Ni-Cu compound NiCu15 in P-6m2, No. 187 by PBEsol => lowest optical phonon at the zone centre (negative if imaginary) 78.30 cm⁻¹